ordered TiSi0.5Ge0.5 in C2/m
functional: r2SCAN
remark: doubtful: it includes the strain energy of another functional's geometry
formation enthalpy: -0.50 eV/atom

Cd3Se2Te in P3m1
functional: TPSS
remark: doubtful: it includes the strain energy of another functional's geometry
formation enthalpy: -0.51 eV/atom

TaS2 in R-3m, sheet, 1 layer
functional: PET-OMAD-S (machine-learned potential)
remark: doubtful: it includes the strain energy of another functional's geometry
formation enthalpy: -1.09 eV/atom

ordered In0.5Ga0.5Sb0.75P0.25 in Fmm2
functional: PBEsol
formation enthalpy: -0.11 eV/atom